Computed values

DFT-LDA run on Pb2SO5 (C2/m) finished: computed widest DOS gap near the Fermi level E_F = 3.027 eV, computed electronic gap between occupied and empty levels = 3.027 eV